Relaxed structures from a DFT study of an In vacancy near the interface of Al2O3 on cation-terminated In0.5Ga0.5As(001)

They can include metastable forms and reference structures, such as a clean host or a free molecule. Learned potentials proposed many of the starting structures, and made any amorphous part.

A periodic cell (Al58As48Ga28H2In27O98, charge +3), relaxed in HSE06:
261
Lattice="11.849 0 0 0 11.7451 0 0.4268 0.5867 31.418" pbc="T T T"
In 6.466 5.48 0.037
Ga 9.049 3.05 0.055
O 7.497 10.441 0.072
Ga 2.715 3.068 0.284
In 11.494 6.576 0.326
In 5.939 0.075 0.36
Ga 8.732 9.097 0.384
Ga 2.898 9.181 0.82
As 4.343 4.651 1.532
As 7.529 1.776 1.593
As 10.132 4.708 1.604
As 10.423 10.642 1.641
As 7.49 7.361 1.673
As 1.688 1.42 1.834
As 1.569 7.497 1.88
As 4.377 10.605 2.057
In 0.395 3.519 2.416
Ga 8.679 11.712 2.785
In 5.862 3.199 3.1
Ga 3.136 6.078 3.202
Ga 8.873 6.102 3.243
In 6.001 8.898 3.195
In 11.827 9.157 3.243
Ga 2.969 0.244 3.517
As 1.664 4.574 4.515
As 7.51 4.595 4.65
As 10.311 7.556 4.639
As 7.6 10.478 4.61
As 4.44 1.738 4.736
As 4.353 7.597 4.717
As 1.555 10.508 4.924
In 0.12 6.089 6.025
In 6.016 0.201 6.122
As 11.892 0.338 6.074
Ga 2.973 3.147 6.102
Ga 9.032 9.078 6.098
In 5.967 6.132 6.183
Ga 3.022 9.009 6.29
Ga 8.655 3.485 6.478
As 10.506 10.593 7.531
As 1.602 1.568 7.562
As 7.607 1.65 7.631
As 4.364 4.595 7.596
As 10.398 4.689 7.621
As 1.661 7.487 7.631
As 7.636 7.627 7.59
As 4.456 10.487 7.635
Ga 3.061 0.172 9.1
Ga 9.074 0.255 9.1
In 11.916 3.114 9.102
In 5.982 3.175 9.117
Ga 3.059 6.064 9.106
Ga 8.988 6.169 9.099
In 0.128 9.025 9.093
In 6.032 9.026 9.138
As 4.396 1.686 10.54
As 1.662 4.628 10.529
As 7.618 4.676 10.52
As 7.667 10.518 10.519
As 10.363 1.693 10.612
As 4.432 7.525 10.558
As 10.367 7.588 10.561
As 1.673 10.506 10.563
In 6.081 0.271 12.008
Ga 3.038 3.19 12.005
Ga 8.982 3.225 12.028
Ga 3.034 8.999 11.991
Ga 8.979 9.03 12.038
In 6.058 6.117 12.089
In 11.959 6.109 12.075
In 11.962 11.964 12.111
As 4.431 10.486 13.344
As 1.672 1.796 13.493
As 7.625 1.793 13.482
As 4.425 4.625 13.474
As 10.371 4.633 13.533
As 1.674 7.616 13.541
As 10.33 10.464 13.503
As 7.66 7.578 13.562
Ga 3.107 11.998 14.761
Ga 9.003 0.28 14.899
Ga 3.074 6.103 14.938
In 6.008 9.131 14.911
In 5.976 3.182 15.022
In 11.945 3.215 15.11
Ga 9.033 6.062 15.069
In 11.83 8.983 15.08
As 1.625 10.697 16.211
As 4.525 1.459 16.346
As 7.476 10.757 16.316
As 4.516 7.555 16.377
As 10.385 1.583 16.483
As 7.651 4.546 16.517
As 1.782 4.703 16.486
As 10.399 7.431 16.678
Ga 2.916 9.047 17.424
Ga 8.777 9.105 17.519
Ga 3.094 2.907 17.642
In 6.439 6.45 17.805
In 0.445 0.502 18.017
Ga 8.888 2.814 18.005
O 1.533 8.009 18.16
In 6.115 0.389 18.305
In 0.518 6.195 18.307
O 7.392 8.166 18.404
O 1.639 2.135 18.588
O 7.872 1.494 18.932
O 4.362 3.346 18.945
H 9.663 3.721 19.001
O 2.845 10.021 19.087
O 8.782 10.154 19.135
O 3.421 6.044 19.514
O 4.373 0.715 19.597
Al 1.377 8.986 19.602
O 5.766 10.272 19.675
O 0.767 4.644 19.759
Al 4.615 4.85 19.792
O 6.109 5.84 19.791
Al 7.252 9.304 19.776
O 11.533 9.354 19.859
O 11.674 11.781 19.928
Al 1.195 2.976 20.076
Al 10.222 10.649 20.139
Al 4.071 10.802 20.142
O 11.836 6.983 20.474
Al 4.417 2.263 20.576
Al 8.067 1.486 20.756
O 11.511 2.517 20.822
O 6.324 2.211 20.905
Al 3.155 6.836 20.995
O 2.317 8.338 20.953
O 9.623 0.502 21.122
O 2.647 2.961 21.091
Al 0.52 5.537 21.242
O 7.243 8.226 21.22
O 4.814 4.039 21.375
Al 6.254 6.723 21.356
Al 11.048 8.358 21.352
O 9.631 9.567 21.446
O 8.619 3.114 21.491
Al 11.465 0.854 21.612
O 3.228 10.65 21.792
Al 10.346 3.304 21.937
Al 6.764 3.706 21.897
O 7.404 11.948 21.938
O 2.181 5.686 21.991
O 4.611 6.959 21.988
O 4.353 1.223 22.169
O 11.025 4.926 22.226
O 1.282 0.949 22.375
Al 3.124 4.108 22.438
O 7.003 5.457 22.354
O 9.939 7.406 22.49
Al 8.539 8.571 22.527
O 0.389 9.063 22.528
Al 2.204 9.275 22.464
Al 6.037 1.125 22.588
Al 9.034 11.495 22.815
Al 2.911 12.145 22.799
O 10.915 11.462 23.034
O 11.046 2.355 23.262
O 6.587 2.725 23.353
Al 10.363 6.037 23.481
O 1.656 3.773 23.616
O 2.935 8.127 23.631
O 4.216 4.806 23.681
O 8.598 9.974 23.712
Al 1.065 2.089 23.772
Al 3.865 6.601 23.771
Al 11.857 10.238 23.809
O 7.653 7.698 23.886
O 8.89 1.164 23.978
Al 7.408 5.976 24.023
O 1.837 10.354 24.063
O 2.823 1.334 24.336
O 9.044 5.175 24.252
O 6.203 0.498 24.363
O 11.815 6.38 24.451
Al 7.383 1.797 24.587
Al 1.239 5.123 24.733
O 5.287 6.821 24.797
Al 10.357 1.697 24.906
Al 2.456 9.011 25.084
Al 8.236 8.95 25.146
O 12.127 1.488 25.235
Al 5.085 4.794 25.24
O 11.078 9.557 25.236
O 6.866 4.833 25.257
O 2.691 5.943 25.266
O 6.406 9.586 25.47
O 9.536 7.57 25.608
Al 8.587 4.139 25.721
Al 11.474 7.781 25.714
Al 3.693 1.58 25.849
O 10.275 3.361 25.818
Al 6.065 11.279 25.82
Al 5.455 8.181 25.922
O 4.609 3.158 25.971
O 7.855 2.518 26.082
O 1.319 8.332 26.216
O 3.792 8.828 26.205
O 9.792 0.494 26.311
O 1.065 4.361 26.341
O 4.585 11.925 26.525
Al 10.366 10.501 26.689
Al 0.755 1.087 26.84
O 8.683 9.682 26.774
Al 2.671 5.167 26.998
O 4.585 5.463 26.957
O 12.151 11.2 27.036
O 2.399 1.586 27.105
Al 11.468 3.678 27.114
Al 9.477 6.617 27.074
O 11.233 6.555 27.07
O 6.656 7.554 27.164
O 6.921 12.048 27.208
O 8.785 5.027 27.28
Al 8.46 1.231 27.359
Al 2.687 8.167 27.587
Al 4.865 3.773 27.723
O 11.563 2.081 27.9
O 2.046 6.515 28.006
Al 7.858 8.751 28.119
O 3.115 3.906 28.239
Al 5.664 6.387 28.158
O 10.961 9.397 28.177
Al 5.374 0.556 28.281
Al 0.392 6.197 28.43
O 4.301 7.743 28.401
O 4.891 2.224 28.472
O 8.874 2.629 28.547
O 6.319 4.645 28.471
O 9.021 7.417 28.53
Al 0.437 10.438 28.577
Al 3.067 2.054 28.724
Al 8.041 4.18 28.701
O 11.845 4.501 28.746
O 2.038 9.581 28.664
O 6.505 9.724 28.843
O 9.097 11.991 28.852
O 3.713 11.979 29.099
Al 10.439 1.397 29.17
Al 10.242 8.403 29.464
Al 5.337 8.6 29.528
O 11.628 7.146 29.713
O 8.764 9.465 29.726
Al 3.09 10.529 29.726
Al 7.799 11.001 29.651
O 11.711 11.772 29.658
O 6.188 7.065 29.823
O 6.413 12.171 29.765
O 1.744 2.158 29.943
Al 0.603 3.498 30.086
O 8.285 4.669 30.443
O 10.855 2.634 30.579
O 4.257 9.467 30.588
H 4.201 3.142 30.687
O 10.626 8.725 31.224
O 2.153 10.784 31.196
In 0.841 0.649 31.385
O 1.427 4.428 31.39

A periodic cell (Al58As48Ga28H2In27O98, charge +2, net moment 1 μB), relaxed in HSE06:
261
Lattice="11.849 0 0 0 11.7451 0 0.4268 0.5867 31.418" pbc="T T T"
In 0.513 0.107 0.008
In 6.526 5.58 0.001
Ga 9.122 3.094 0.072
O 7.847 10.529 0.12
Ga 2.671 3.296 0.185
In 11.464 6.576 0.27
In 6.173 0.035 0.469
Ga 2.944 9.165 0.833
Ga 8.962 9.222 0.806
As 4.418 4.706 1.526
As 7.718 1.769 1.7
As 10.306 4.649 1.652
As 7.541 7.413 1.749
As 1.721 1.649 1.791
As 10.567 10.744 1.816
As 1.564 7.496 1.859
As 4.447 10.615 2.039
In 0.126 3.188 3.107
In 5.981 3.244 3.059
Ga 9.139 0.319 3.236
Ga 8.906 5.986 3.19
Ga 3.151 6.094 3.162
In 6.024 8.929 3.267
In 0.089 9.165 3.309
Ga 3.04 0.388 3.389
As 1.727 4.642 4.603
As 10.376 7.48 4.596
As 7.683 10.532 4.645
As 4.536 1.784 4.715
As 7.589 4.558 4.705
As 4.346 7.606 4.739
As 10.517 1.721 4.81
As 1.633 10.664 4.856
Ga 8.736 8.713 5.86
Ga 3.064 3.2 6.086
In 0.154 6.096 6.124
In 5.967 6.064 6.136
In 6.045 0.198 6.158
Ga 9.034 3.175 6.21
Ga 3.003 9.082 6.242
As 11.904 0.179 6.318
As 1.624 1.694 7.5
As 7.627 1.698 7.635
As 4.361 4.645 7.631
As 10.355 4.696 7.617
As 7.554 7.572 7.639
As 4.405 10.554 7.634
As 1.613 7.634 7.654
In 11.776 9.233 8.937
Ga 3.002 0.26 9.077
In 5.998 3.219 9.103
In 11.918 3.191 9.058
Ga 8.99 6.144 9.097
Ga 3.022 6.151 9.093
In 5.965 9.085 9.1
Ga 8.752 0.525 9.438
As 4.374 1.748 10.523
As 1.645 4.687 10.526
As 10.329 7.66 10.512
As 1.596 10.557 10.5
As 7.601 4.706 10.55
As 4.411 7.574 10.563
As 7.58 10.505 10.596
As 10.396 1.786 10.663
Ga 2.972 9.046 11.946
In 5.992 0.328 12.045
Ga 3.019 3.24 11.994
In 11.931 6.183 12.033
In 11.959 0.237 12.128
Ga 8.968 3.298 12.071
In 6.033 6.155 12.091
Ga 8.973 9.034 12.067
As 4.36 10.513 13.347
As 1.651 1.844 13.492
As 7.603 1.827 13.482
As 4.403 4.661 13.478
As 10.366 4.708 13.543
As 1.646 7.658 13.528
As 10.308 10.497 13.513
As 7.632 7.603 13.58
Ga 3.068 0.296 14.769
Ga 8.976 0.313 14.902
Ga 3.046 6.138 14.931
In 5.974 9.169 14.898
In 5.954 3.215 15.024
In 11.926 3.259 15.109
Ga 9.015 6.102 15.09
In 11.807 9.007 15.082
As 1.601 10.72 16.215
As 4.514 1.477 16.341
As 7.453 10.779 16.31
As 4.5 7.58 16.365
As 10.368 1.617 16.478
As 7.635 4.566 16.52
As 1.772 4.727 16.491
As 10.396 7.453 16.689
Ga 2.907 9.07 17.414
Ga 8.764 9.122 17.501
Ga 3.083 2.918 17.641
In 6.413 6.464 17.803
In 0.417 0.517 18.017
Ga 8.87 2.831 18.014
O 1.533 8.024 18.151
In 6.106 0.398 18.308
In 0.537 6.202 18.338
O 7.378 8.18 18.38
O 1.625 2.141 18.576
O 7.867 1.498 18.929
O 4.356 3.342 18.939
H 9.64 3.743 19.008
O 2.852 10.027 19.084
O 8.777 10.165 19.114
O 3.391 6.025 19.512
O 4.367 0.711 19.592
Al 1.389 8.999 19.598
O 5.768 10.276 19.669
O 0.756 4.628 19.766
Al 4.598 4.842 19.794
O 6.085 5.84 19.779
Al 7.251 9.304 19.764
O 11.544 9.35 19.85
O 11.669 11.779 19.926
Al 1.187 2.961 20.078
Al 10.223 10.642 20.131
Al 4.076 10.799 20.147
O 11.831 6.96 20.458
Al 4.417 2.252 20.583
Al 8.054 1.476 20.759
O 11.502 2.504 20.816
O 6.316 2.207 20.899
O 2.312 8.324 20.944
Al 3.136 6.814 21
O 9.612 0.486 21.117
O 2.641 2.934 21.085
O 7.232 8.209 21.19
Al 0.499 5.517 21.253
Al 11.05 8.342 21.336
O 4.794 4.023 21.372
Al 6.24 6.71 21.355
O 9.625 9.53 21.399
O 8.613 3.096 21.495
Al 11.461 0.849 21.631
O 3.233 10.623 21.79
Al 10.339 3.286 21.943
Al 6.758 3.685 21.909
O 7.39 11.933 21.929
O 2.163 5.662 21.992
O 4.595 6.923 21.98
O 4.353 1.192 22.167
O 11.004 4.909 22.234
O 6.978 5.436 22.346
O 1.292 0.924 22.378
Al 3.111 4.082 22.434
O 9.943 7.388 22.465
Al 8.539 8.546 22.49
O 0.387 9.042 22.519
Al 2.203 9.249 22.466
Al 6.03 1.09 22.615
Al 9.025 11.488 22.808
Al 2.915 12.107 22.811
O 10.911 11.43 23.015
O 11.054 2.309 23.242
O 6.574 2.692 23.357
Al 10.329 6.032 23.491
O 1.652 3.743 23.603
O 2.933 8.095 23.624
O 4.204 4.753 23.689
O 8.598 9.955 23.662
Al 1.084 2.057 23.781
Al 3.857 6.558 23.793
O 7.648 7.682 23.831
Al 11.854 10.215 23.806
O 8.887 1.155 23.96
Al 7.334 5.978 24.032
O 1.839 10.322 24.056
O 9.001 5.171 24.238
O 6.216 0.464 24.386
O 2.841 1.28 24.352
O 11.804 6.357 24.437
Al 7.383 1.774 24.599
Al 1.235 5.105 24.72
O 5.323 6.798 24.739
Al 10.358 1.675 24.9
Al 8.226 8.934 25.092
Al 2.452 8.973 25.084
O 12.134 1.458 25.229
Al 5.083 4.67 25.235
O 6.848 4.782 25.24
O 11.074 9.549 25.232
O 2.683 5.931 25.25
O 6.405 9.547 25.41
O 9.523 7.555 25.545
Al 8.58 4.135 25.706
Al 11.456 7.765 25.695
O 10.278 3.35 25.782
Al 3.738 1.471 25.872
Al 5.447 8.154 25.888
Al 6.122 11.229 25.862
O 4.661 3.041 25.965
O 7.875 2.512 26.07
O 1.299 8.309 26.206
O 3.779 8.758 26.204
O 9.799 0.494 26.288
O 1.076 4.311 26.306
O 4.627 11.828 26.553
O 8.65 9.686 26.693
Al 10.339 10.495 26.689
Al 0.782 1.05 26.831
O 4.58 5.365 26.91
Al 2.664 5.108 27.005
Al 9.427 6.642 27.044
O 11.188 6.572 27.05
O 2.437 1.489 27.116
Al 11.464 3.664 27.077
O 6.616 7.476 27.091
O 12.14 11.177 27.052
O 6.989 12.046 27.227
O 8.771 5.033 27.253
Al 8.504 1.267 27.365
Al 2.653 8.097 27.58
Al 4.895 3.675 27.724
O 11.607 2.075 27.876
O 1.976 6.454 27.98
Al 7.699 8.819 28.033
Al 5.643 6.331 28.12
O 3.14 3.816 28.203
O 10.881 9.443 28.211
Al 12.166 6.204 28.432
O 4.219 7.577 28.4
Al 5.452 12.146 28.352
O 4.95 2.117 28.482
O 8.865 2.658 28.539
O 6.315 4.612 28.471
O 8.919 7.442 28.467
O 6.16 9.702 28.505
Al 0.414 10.415 28.599
Al 3.122 1.965 28.735
Al 8.055 4.204 28.706
O 11.785 4.498 28.677
O 2.011 9.533 28.676
O 9.248 12.044 28.839
O 3.756 11.913 29.142
Al 10.574 1.41 29.201
Al 10.054 8.454 29.448
Al 5.247 8.555 29.434
O 8.518 9.483 29.521
O 11.509 7.174 29.685
Al 3.078 10.475 29.739
O 11.787 11.773 29.704
O 6.203 7.084 29.763
Al 8.062 11.125 29.755
O 1.777 2.145 29.927
O 6.536 12.052 29.852
Al 0.661 3.529 29.993
O 8.335 4.706 30.451
O 10.921 2.663 30.56
O 4.22 9.376 30.583
H 4.196 3.295 30.666
O 1.492 4.636 31.073
O 10.471 8.738 31.199
O 2.188 10.782 31.231

A periodic cell (Al58As48Ga28H2In27O98, charge +1), relaxed in HSE06:
261
Lattice="11.849 0 0 0 11.7451 0 0.4268 0.5867 31.418" pbc="T T T"
In 6.547 5.632 0.032
In 0.544 0.105 0.066
Ga 9.128 3.108 0.09
O 7.901 10.563 0.142
Ga 2.708 3.319 0.209
In 11.463 6.61 0.291
In 6.202 0.04 0.505
Ga 3.001 9.181 0.877
Ga 9 9.254 0.855
As 4.453 4.726 1.539
As 7.754 1.769 1.734
As 10.31 4.681 1.676
As 1.764 1.667 1.807
As 7.576 7.451 1.796
As 1.589 7.515 1.866
As 10.602 10.761 1.876
As 4.526 10.6 2.107
In 0.152 3.214 3.098
In 6.02 3.261 3.077
Ga 3.185 6.123 3.169
Ga 9.14 0.298 3.322
Ga 8.953 6.055 3.261
Ga 3.09 0.399 3.398
In 6.162 8.978 3.417
In 0.103 9.139 3.363
As 1.778 4.64 4.587
As 4.585 1.787 4.729
As 7.616 4.585 4.719
As 10.371 7.539 4.7
As 10.547 1.761 4.818
As 4.374 7.634 4.751
As 7.873 10.477 4.839
As 1.658 10.693 4.853
In 6.105 0.175 6.146
Ga 3.111 3.221 6.084
In 0.195 6.096 6.079
Ga 9.059 3.214 6.239
In 6.017 6.116 6.155
As 0.09 0.24 6.296
Ga 3.006 9.092 6.261
Ga 9.295 8.992 6.429
As 1.646 1.74 7.486
As 7.604 1.743 7.638
As 4.364 4.699 7.621
As 10.357 4.753 7.629
As 7.596 7.602 7.636
As 4.418 10.569 7.634
As 1.574 7.66 7.651
In 11.379 9.193 8.528
In 11.895 3.21 9.036
Ga 2.93 0.217 9.061
In 5.94 3.225 9.102
Ga 2.981 6.177 9.079
Ga 8.923 6.158 9.133
In 5.968 9.056 9.077
Ga 8.683 0.574 9.456
As 1.375 10.458 10.282
As 4.315 1.727 10.503
As 1.622 4.693 10.518
As 10.316 7.676 10.489
As 7.552 4.688 10.565
As 4.369 7.594 10.55
As 7.547 10.516 10.592
As 10.37 1.802 10.654
Ga 2.84 9.066 11.83
In 5.94 0.325 12.029
Ga 2.983 3.231 11.975
In 11.892 6.195 12
Ga 8.955 9.033 12.04
In 11.94 11.935 12.037
Ga 8.929 3.292 12.07
In 5.984 6.164 12.076
As 4.269 10.501 13.282
As 1.601 1.815 13.447
As 7.564 1.814 13.477
As 4.364 4.657 13.467
As 10.334 4.715 13.528
As 1.608 7.665 13.501
As 10.28 10.505 13.492
As 7.596 7.609 13.562
Ga 3.027 0.29 14.74
In 5.908 9.171 14.843
Ga 8.943 0.304 14.887
Ga 3.008 6.142 14.906
In 5.92 3.212 15.008
In 11.893 3.245 15.07
Ga 8.978 6.103 15.072
In 11.773 9.009 15.053
As 1.569 10.716 16.206
As 4.477 1.469 16.325
As 4.466 7.581 16.347
As 7.405 10.763 16.285
As 10.336 1.615 16.465
As 7.601 4.563 16.512
As 1.738 4.717 16.47
As 10.366 7.456 16.673
Ga 2.879 9.071 17.402
Ga 8.728 9.118 17.483
Ga 3.06 2.918 17.632
In 6.379 6.466 17.79
In 0.393 0.524 17.998
Ga 8.842 2.831 18
O 1.518 8.014 18.154
In 6.085 0.393 18.287
In 0.507 6.197 18.318
O 7.355 8.172 18.38
O 1.608 2.139 18.577
O 7.844 1.494 18.924
O 4.335 3.338 18.938
H 9.611 3.735 19.004
O 2.838 10.021 19.082
O 8.761 10.159 19.103
O 3.383 6.024 19.513
O 4.359 0.707 19.595
Al 1.38 8.991 19.598
O 5.753 10.267 19.674
O 0.739 4.628 19.763
Al 4.587 4.838 19.792
O 6.073 5.837 19.776
Al 7.237 9.298 19.761
O 11.54 9.353 19.857
O 11.652 11.781 19.913
Al 1.175 2.963 20.078
Al 10.208 10.637 20.121
Al 4.063 10.794 20.144
O 11.817 6.962 20.459
Al 4.406 2.251 20.582
Al 8.04 1.476 20.753
O 11.496 2.502 20.83
O 6.307 2.213 20.9
O 2.303 8.322 20.949
Al 3.127 6.811 21.001
O 9.6 0.483 21.111
O 2.628 2.933 21.089
Al 0.486 5.518 21.248
O 7.222 8.205 21.191
Al 11.042 8.344 21.338
O 4.78 4.024 21.374
Al 6.229 6.706 21.352
O 9.611 9.524 21.39
O 8.606 3.094 21.5
Al 11.457 0.837 21.615
O 3.221 10.624 21.793
Al 6.753 3.686 21.911
O 7.381 11.939 21.933
Al 10.332 3.285 21.955
O 2.15 5.66 21.99
O 4.585 6.923 21.982
O 4.345 1.194 22.172
O 10.995 4.911 22.238
O 6.97 5.437 22.35
O 1.282 0.925 22.384
Al 3.103 4.085 22.438
O 9.938 7.391 22.473
Al 8.531 8.546 22.491
O 0.378 9.041 22.526
Al 2.195 9.249 22.47
Al 6.022 1.092 22.624
Al 9.021 11.493 22.806
Al 2.907 12.11 22.817
O 10.908 11.428 23.002
O 11.046 2.328 23.267
O 6.569 2.694 23.36
Al 10.324 6.035 23.499
O 1.648 3.745 23.613
O 2.926 8.097 23.631
O 4.197 4.758 23.695
O 8.597 9.957 23.659
Al 1.069 2.061 23.785
Al 3.853 6.562 23.801
O 7.647 7.685 23.837
Al 11.848 10.219 23.809
O 8.892 1.153 23.964
Al 7.324 5.983 24.038
O 1.832 10.322 24.062
O 8.995 5.176 24.247
O 6.22 0.467 24.394
O 2.839 1.278 24.361
O 11.797 6.358 24.45
Al 7.388 1.777 24.598
Al 1.229 5.106 24.732
O 5.32 6.811 24.74
Al 10.351 1.69 24.922
Al 8.227 8.941 25.095
Al 2.446 8.973 25.093
O 12.13 1.458 25.239
Al 5.075 4.67 25.245
O 6.838 4.789 25.246
O 11.072 9.56 25.241
O 2.676 5.937 25.255
O 6.406 9.555 25.411
O 9.523 7.566 25.556
Al 8.574 4.148 25.726
Al 11.45 7.771 25.71
O 10.279 3.365 25.81
Al 3.742 1.47 25.881
Al 5.446 8.162 25.894
Al 6.135 11.237 25.879
O 4.658 3.045 25.973
O 7.882 2.519 26.06
O 1.293 8.318 26.221
O 3.774 8.756 26.213
O 9.799 0.508 26.304
O 1.076 4.313 26.318
O 4.636 11.831 26.56
O 8.648 9.702 26.692
Al 10.338 10.51 26.7
Al 0.79 1.054 26.838
O 4.572 5.373 26.915
Al 2.662 5.112 27.018
O 2.443 1.489 27.126
Al 11.468 3.669 27.104
O 11.182 6.579 27.067
Al 9.419 6.659 27.062
O 6.611 7.485 27.097
O 12.146 11.183 27.067
O 7.003 12.057 27.243
O 8.75 5.059 27.266
Al 8.509 1.3 27.39
Al 2.655 8.101 27.598
Al 4.892 3.68 27.738
O 11.611 2.072 27.888
O 1.971 6.461 27.988
Al 7.686 8.849 28.036
Al 5.637 6.345 28.135
O 3.139 3.817 28.21
O 10.879 9.457 28.219
O 4.215 7.579 28.421
Al 5.469 12.138 28.376
O 4.956 2.116 28.487
O 8.791 2.688 28.541
O 6.293 4.634 28.492
Al 12.161 6.214 28.453
O 8.911 7.472 28.476
O 6.127 9.719 28.476
Al 0.428 10.409 28.61
Al 8.031 4.236 28.732
O 11.797 4.502 28.697
O 2.022 9.535 28.701
Al 3.128 1.961 28.751
O 9.286 12.081 28.864
Al 10.655 1.372 29.246
O 3.767 11.912 29.153
Al 5.251 8.571 29.44
Al 10.043 8.48 29.461
O 8.504 9.519 29.514
O 11.502 7.191 29.699
O 11.832 11.753 29.736
O 6.22 7.112 29.77
Al 3.09 10.48 29.773
Al 8.105 11.166 29.791
O 1.778 2.137 29.933
O 6.557 12.051 29.877
Al 0.683 3.535 30.018
O 8.342 4.736 30.47
O 10.937 2.667 30.569
O 4.242 9.387 30.603
H 4.206 3.301 30.667
O 1.525 4.642 31.082
O 10.475 8.777 31.2
O 2.237 10.801 31.277
